Calculated properties

PBEsol with the coupling to phonons run on TaSrN2 in No. 194 finished: Sommerfeld constant γ = 5.72 mJ/(mol K²)
PBEsol with the coupling to phonons run on CuNb3TiGe in No. 5 finished: Sommerfeld constant γ = 13.79 mJ/(mol K²)
PBEsol with the coupling to phonons run on PtCaH3 in No. 221 finished: Sommerfeld constant γ = 2.10 mJ/(mol K²)
PBEsol with the coupling to phonons run on Ca2GaSi3 in P3m1 finished: Sommerfeld constant γ = 11.42 mJ/(mol K²)